| Formula | Symmetry | Case | Theory | Result |
|---|---|---|---|---|
| HfTi3Si2Ge2 | Pm | -3.6% uniaxial strain along [100] | PBEsol | DOS within ~0.2 eV of E_F 0.292 states/eV per atom |
| BaCdOTe | Cmcm | - | rev-vdW-DF2 | formation energy -1.5 eV per atom |